We ran r2SCAN+U on 2H-AgFeO2 (P63/mmc) (at 600 K) and found that its frequency at which the normalised accumulated lattice thermal conductivity for 100 nm crystallites reaches 50% is 117 cm⁻¹ and its frequency at which the normalised accumulated lattice thermal conductivity for 100 nm crystallites reaches 90% is 284 cm⁻¹.
When LaBiAl2O6 (Imm2) (at 600 K) is calculated with r2SCAN meta-GGA, the frequency at which the normalised accumulated lattice thermal conductivity for 100 nm crystallites reaches 50% is 200 cm⁻¹ and the frequency at which the normalised accumulated lattice thermal conductivity for 100 nm crystallites reaches 90% is 535 cm⁻¹.